When a single Ru adatom at a close-packed step of fcc Co(100) is calculated with r2SCAN+rVV10 (remark: this method missed its lab check on metal adatoms; the adatom is metastable, as it's lower once it enters or rearranges the surface), the adatom binding energy at the foot of the step, relative to the free atom (negative if bound) is -5.739 eV. When one adsorbed Cu atom at an A-type step (square microfacet) of Cu(111) with an alternating Cu–Ru step edge is calculated with r2SCAN+rVV10 (remark: this method missed its lab check on metal adatoms; the added element's arrangement is assumed), the adatom binding energy at the foot of the step, relative to the free atom (negative if bound) is -3.981 eV. When a single Ir adatom at a B step (with a triangular microfacet), with W in every second site of its edge, of Ir(111) is calculated with PBEsol (remark: the same calculation in r2SCAN+rVV10 missed its lab check on metal adatoms; the added element's arrangement is assumed), the adatom binding energy at the foot of the step, relative to the free atom (negative if bound) is -7.729 eV. We ran PBEsol on a single Ru adatom at an A step (with a square microfacet), with Cu in every third site of its edge, of Ru(0001) (remark: the same calculation in r2SCAN+rVV10 missed its lab check on metal adatoms; the added element's arrangement is assumed) and found that its adatom binding energy at the foot of the step, relative to the free atom (negative if bound) is -7.390 eV.